DFT results

## Sn4AuNi2 [C2/m]
DFT-r2SCAN results
average DOS within approximately ±0.4 eV of the Fermi level: 0.355 states/eV per atom

## hexagonal niobium diboride
vdW-DF-C09 results
average DOS within approximately ±0.4 eV of the Fermi level: 0.322 states/eV per atom

## GaPdRhTi [I-4m2], Pb dopant on a Ga site (Pb_Ga), 1 in 8
DFT-r2SCAN results
average DOS within approximately ±0.4 eV of the Fermi level: 0.562 states/eV per atom

## Ni6ZrSi4 [P-6m2], Sn dopant on a Si site (Sn_Si) (6-fold site), 1 in 12
BEEF-vdW results
average DOS within approximately ±0.4 eV of the Fermi level: 0.530 states/eV per atom

## Sr2Cu3S4O [Imm2]
DFT (LDA) results
average DOS within approximately ±0.4 eV of the Fermi level: 0.527 states/eV per atom

## Nb2Ti2CN3 [C2/m]
DFT-HSE06 results
average DOS within approximately ±0.4 eV of the Fermi level: 0.252 states/eV per atom

## Nb2AlC MAX phase [P63/mmc], Au substituting for Nb, 1 in 16
mBEEF results
average DOS within approximately ±0.4 eV of the Fermi level: 0.371 states/eV per atom

## CuNb2Ti [P4mm], vanadium dopant on a Ti site, 1 in 8
DFT-r2SCAN results
average DOS within approximately ±0.4 eV of the Fermi level: 0.977 states/eV per atom

## Ag5Pd4 [C2/m], In dopant on a Pd site (In_Pd) (next to 8 Ag and 4 Pd), 1 in 16
r2SCAN+SOC results
average DOS within approximately ±0.4 eV of the Fermi level: 0.332 states/eV per atom

## LuLi3Ag2 [C2/m]
DFT-r2SCAN results
average DOS within approximately ±0.4 eV of the Fermi level: 0.497 states/eV per atom

## Ni2LiP2 [I4/mmm]
DFT-HSE06 results
average DOS within approximately ±0.4 eV of the Fermi level: 0.363 states/eV per atom

## PdTiMg [P4/nmm], neutral missing Mg atom (v_Mg), 54-atom cell
DFT-HSE06 results
average DOS within approximately ±0.4 eV of the Fermi level: 0.395 states/eV per atom

## Al6NbTi5 [Immm]
DFT-r2SCAN results
average DOS within approximately ±0.4 eV of the Fermi level: 0.727 states/eV per atom

## AuAgBa2Sb2 [P-6m2]
MVS results
average DOS within approximately ±0.4 eV of the Fermi level: 0.115 states/eV per atom

## GaSc4Te2Se [P2/m], neutral native Te interstitial (Te_i), 32-atom cell
DFT-PBEsol results
remark: doubtful: a label or description may not fit the structure that was computed
average DOS within approximately ±0.4 eV of the Fermi level: 0.476 states/eV per atom

## Zr [Fm-3m]
DFT-PBEsol results
average DOS within approximately ±0.4 eV of the Fermi level: 1.407 states/eV per atom

## Hf6O [C2/m]
r2SCAN+rVV10 results
average DOS within approximately ±0.4 eV of the Fermi level: 0.568 states/eV per atom

## Ni3Pt4TiSi8 [Pm], Ru dopant on a Pt site (Ru_Pt) (site 2 of 4), 1 in 8
DFT-HSE06 results
average DOS within approximately ±0.4 eV of the Fermi level: 0.276 states/eV per atom

## Ca4Y3ScTe8 [R-3m]
DFT-PBEsol results
average DOS within approximately ±0.4 eV of the Fermi level: 0.466 states/eV per atom

## SnIn7Pt4Rh2 [Pm]
DFT-HSE06 results
average DOS within approximately ±0.4 eV of the Fermi level: 0.363 states/eV per atom
excess enthalpy over a mechanical mixture of R-3m RhPt2Sn4 and R-3m RhPt2In4: 8.404 meV/atom

## Cu2CoLa8 [C2/m], Cd dopant on a Cu site (Cd_Cu), 1 in 6
HSE12 results
average DOS within approximately ±0.4 eV of the Fermi level: 0.805 states/eV per atom

## Pd13Cu3 [Amm2], neutral Pd-on-Cu antisite (next to 2 Cu and 10 Pd), 32-atom cell
SOGGA results
average DOS within approximately ±0.4 eV of the Fermi level: 1.533 states/eV per atom

## Y5SbBi4 [Immm], neutral missing Bi atom (v_Bi) (site 1 of 2), 30-atom cell
DFT-HSE06 results
average DOS within approximately ±0.4 eV of the Fermi level: 0.175 states/eV per atom

## ZrCoZnIn [F-43m], neutral In vacancy, 32-atom cell
DFT-r2SCAN results
average DOS within approximately ±0.4 eV of the Fermi level: 0.759 states/eV per atom

## Mn3GeC [R-3m], Pb dopant on a Ge site (Pb_Ge), 1 in 7
DFT-r2SCAN results
average DOS within approximately ±0.4 eV of the Fermi level: 0.498 states/eV per atom
DOS spin polarization near EF: -44.09 %
net spin magnetic moment per cell: 74.36 μ_B
maximum local spin moment: 3.365 μ_B

## CuAu3InSb [R3m]
DFT-PBEsol results
average DOS within approximately ±0.4 eV of the Fermi level: 0.297 states/eV per atom

## BaPt2Ga2 [P4/nmm]
HISS results
average DOS within approximately ±0.4 eV of the Fermi level: 0.418 states/eV per atom

## Ni2Ir [I4/mmm], Pt dopant on an Ir site (Pt_Ir), 11.1% Pt
OFR2 results
average DOS within approximately ±0.4 eV of the Fermi level: 1.666 states/eV per atom

## CoMnSi2 [P4/mmm], neutral Co antisite on the Mn site (Co_Mn), 32-atom cell
DFT-HSE06 results
average DOS within approximately ±0.4 eV of the Fermi level: 0.169 states/eV per atom

## GaNb2Ti2C3 [P63/mmc], Mn dopant on a Ti site (Mn_Ti), 25% Mn
DFT-r2SCAN results
average DOS within approximately ±0.4 eV of the Fermi level: 0.388 states/eV per atom
DOS spin polarization near EF: -5.78 %
net spin magnetic moment per cell: 1.757 μ_B
maximum local spin moment: 2.171 μ_B

## GaPd2MgSr [I-4m2]
DFT-HSE06 results
average DOS within approximately ±0.4 eV of the Fermi level: 0.395 states/eV per atom

## GaZnMg6 [I4/mmm], Li dopant on a Ga site (Li_Ga), 1 in 5
DFT-r2SCAN results
average DOS within approximately ±0.4 eV of the Fermi level: 0.347 states/eV per atom